With HSE06, we obtain for the fluorine–yttrium complex (F_O–Y_Sn) in α-SnO in P4/nmm (remark: F_O–Y_Sn(+2) has rearranged away from the named sites) a metastable (2+/+) level's depth below the conduction band minimum of 0.24 eV.